DD-RSH-CAM gives the H interstitial in trigonal tellurium a d_min(H–Te), q = +1 of 1.71 Å and a d_min(H–Te), q = -1 of 1.89 Å.